## gamma′-TaCo₃, hafnium-for-cobalt substitution, substituted fraction x = 1/24
PBEsol results
density of states within about 0.4 eV of the Fermi energy: 1.024 states/eV per atom

## Sr₂CaIn₂As₄ (C2/m, monoclinic)
PET-OMat-S (machine-learned potential) results
E_f: -0.80 eV/atom

## α-Ti (P63/mmc), Ga substituting for Ti, 1 in 36
optPBE-vdW results
substitution energy: -0.99 eV

## (001)-oriented KGeTe₃ surface (P1̄, triclinic), 6.5 Å thick film
r2SCAN results
electron affinity: 3.44 eV

## (112̄0)-oriented Ir₂BiO₆ surface (P3̄1m, trigonal), 7.9 Å thick film
r2SCAN results
remark: not the ground state
density of states within about 0.2 eV of the Fermi energy: 0.375 states/eV per atom
near-E_F spin polarization: -13.44 %
maximum spin magnetic moment on a single atom: 0.472 μ_B

## Sn2O3 (R-3), sheet, 2 layers
rVV10 results
electron affinity: 2.91 eV

## Sc2LiAlGa (Pmc21)
WC results
remark: doubtful: it includes the strain energy of another functional's geometry
energy of mixing ΔE_mix (reference states: Sc₂LiGa₂ and Sc₂LiAl₂, both in space group P4/mbm): 0.653 meV per atom

## La₂Pd₃Zn₄Al (P4̄m2, tetragonal), neutral palladium-on-zinc antisite (site 2 of 3), cell size N_atoms = 30
r2SCAN results
average outward displacement of the defect's nearest neighbors: 0.011 Å
max. displacement of host atoms: 0.216 Å

## Nb₆CP₂ (C2/m, monoclinic), vanadium-for-niobium substitution (14-fold site), substituted fraction x = 1/18
LDA results
density of states within about 0.4 eV of the Fermi energy: 0.492 states/eV per atom

## (100)-oriented Ta₆CrRu surface (I4/mmm, tetragonal), 4.5 Å thick film
r2SCAN+rVV10 results
work function Φ: 4.66 eV

## Ba₂MgPtO₆ (Fm3̄m, cubic)
mBEEF results
density of states within about 0.4 eV of the Fermi energy: 0.647 states/eV per atom

## Ba₃Pd₄Zn₄ (I4̄2m, tetragonal), gold-for-zinc substitution, substituted fraction x = 1/12
HSE06 results
substitution energy: -0.24 eV

## BaGa₂SiSe₆ (P1, triclinic), neutral gallium vacancy (site 2 of 2), cell size N_atoms = 30
LC-ωPBE results
calculated energy separation between the highest filled and lowest empty states: 6.039 eV
total magnetization of the cell: 1 μ_B
maximum spin magnetic moment on a single atom: 0.464 μ_B

## TaVMo8Si6 (C2), neutral V-on-Si antisite (next to 8 Mo and 2 Si), 32-atom cell
r2SCAN results
average outward displacement of the defect's nearest neighbors: 0.010 Å
max. displacement of host atoms: 0.037 Å

## RbBrF (I4/mmm, tetragonal)
r2SCAN results
modulus of rigidity (Hill average): 8.80 GPa
modulus of elasticity (Hill average): 23.38 GPa
stiffness matrix element C11: 33.80 GPa
stiffness matrix element C12: 14.51 GPa
stiffness matrix element C13: 11.79 GPa
stiffness matrix element C33: 66.65 GPa

## Mo2RuNi (I4/mmm)
rMS-RPBEl results
density of states within about 0.2 eV of the Fermi energy: 0.520 states/eV per atom
Fermi velocity averaged over the Fermi surface: 6.362 10⁵ m/s

## LaPd₂GaGe (P4/nmm, tetragonal), neutral interstitial carbon, cell size N_atoms = 30
MS-B86bl results
density of states within about 0.4 eV of the Fermi energy: 0.579 states/eV per atom

## (010)-oriented beta-NaGaO₂ surface, 10.8 Å thick film
HSE06 results
γ_surf: 1.16 J m-2

## Sn₂SiGe₃ (I4̄m2, tetragonal), neutral germanium-on-tin antisite, 30-atom supercell, referenced to the pure elements
r2SCAN results
defect formation enthalpy ΔH_f: -0.06 eV

## MgTa₃Fe₈ (P3m1, trigonal), neutral tantalum vacancy (next to 12 Fe and 4 Ta), cell size N_atoms = 36
PBEsol+DMFT results
largest long-lived d-shell local moment in the paramagnetic state: 1.041 μ_B
largest instantaneous d-shell magnetic moment: 2.043 μ_B

## AgAlS₂O₈ (C2/m, monoclinic)
PBEsol results
relative permittivity ε_r (electronic contribution, averaged over directions): 2.793
n_∞ (orientational average): 1.671

## Ba₂Bi (I4/mmm, tetragonal), neutral bismuth vacancy, Bi-rich environment, 30 atoms per supercell
r2SCAN+SOC results
remark: doubtful: it includes the strain energy of another functional's geometry
defect formation enthalpy ΔH_f: 3.72 eV

## Sc5Co4Pd (P4/mmm), (110) surface, 8.7 Å film
HSE06 results
work function Φ: 3.81 eV

## YSc₆N₇ (Immm, orthorhombic), neutral scandium vacancy (site 2 of 3), cell size N_atoms = 28
PBEsol results
density of states within about 0.4 eV of the Fermi energy: 0.370 states/eV per atom

## paramontroseite VO2 (Pnma)
optPBE-vdW results
density of states within about 0.4 eV of the Fermi energy: 0.523 states/eV per atom
near-E_F spin polarization: 89.88 %
maximum spin magnetic moment on a single atom: 1.027 μ_B

## (100)-oriented AuAg₂SiSe₄ surface (I4̄2m, tetragonal), 8.7 Å thick film
HSE06 results
remark: doubtful: it includes the strain energy of another functional's geometry
γ_surf: 0.20 J m-2

## In3AlAs2Sb2 (P1), neutral In vacancy (site 1 of 3), 32-atom cell
PBEsol results
remark: doubtful
total magnetization of the cell: 0.000 μ_B
maximum spin magnetic moment on a single atom: 0.000 μ_B

## MgPtIn (I4mm, tetragonal)
mBEEF results
remark: doubtful: it includes the strain energy of another functional's geometry
E_f: -0.61 eV/atom

## ScHfP2 (I41/amd), (110) surface, 9.2 Å film
HSE06 results
remark: doubtful: it includes the strain energy of another functional's geometry
γ_surf: 1.69 J m-2

## NaYO₂ (C2/c, monoclinic), neutral oxygen vacancy (6-fold site), 32-atom supercell, referenced to the pure elements
MACE-MPA-0+D3(BJ) (machine-learned potential) results
defect formation enthalpy ΔH_f: 6.52 eV

## SrMo15 (R-3m), far pair
HSE06 results
density of states within about 0.4 eV of the Fermi energy: 0.509 states/eV per atom

## ZrTa₂Nb₃ (P4/mmm, tetragonal)
PET-OMAD-S (machine-learned potential) results
E_f: 0.04 eV/atom